First-principles data

At the LAK on r2SCAN geometries level, an O atom (bonded to 1 In, 1 Ga and 2 Zn; 2.82 Å from the defect) at an O vacancy holding one H (charge +1; as H on metal; the missing O was bonded to 2 In, 1 Ga and 1 Zn; nearest metals Ga at 1.7 Å, In at 2.4 Å, Zn at 2.6 Å, In at 2.8 Å and Zn at 3.2 Å) in amorphous InGaZnO4 (remark: such values missed their lab check; a learned potential made the glass; the sign means little, as η is near 1) shows a NQCC C_Q for ¹⁷O of 2.77 MHz.